* tetragonal K2Na4Be2O5 in No. 136: r²SCAN elastic shear modulus 19.7 GPa, Young's modulus E 53.2 GPa, Poisson coefficient 0.35, theoretical density 2.55 g cm⁻³, bulk modulus (K) 60.2 GPa, AU 3.7
* monoclinic GaTiI4 in No. 12: r2SCAN+U+rVV10 me* along b 1.5 m_0, electron mass 15° off the ab-plane normal 26 m_0
* tetragonal CsYTe4 in No. 125: r2SCAN+rVV10 C11 61.0 GPa, C12 36.5 GPa, C13 13.0 GPa, C33 44.0 GPa, C44 13.1 GPa, C66 41.1 GPa
* tetragonal Zr2Rh2In in No. 127: r²SCAN worst-axis ρ0λ 15.0 ×10⁻¹⁶ Ω m²